| Formula | Space group | Case | Method | Mean atomic volume [A^3/atom] |
|---|---|---|---|---|
| MgInNO | Pmc2_1 | - | HISS+SOC | 14 |
| LiBaAs | P-6m2 | - | PET-OMat-S (machine-learned potential) | 28 |
| MgPbP2 | I-42d | - | vdW-DF-cx | 27 |
| ZrSeS | P2/m | - | DFT-LDA | 22 |
| YScIn2N4 | I4/mmm | P = 16 GPa | GGA-PBEsol | 12 |
| Na2YSbTe4 | P2/m | - | r2SCAN meta-GGA | 32 |
| ScCo4Zn | F-43m | +4.5% uniaxial strain along [111] | r2SCAN+rVV10 | 13 |
| Sr2MnZnO2S2 | Cm | - | r2SCAN meta-GGA | 19 |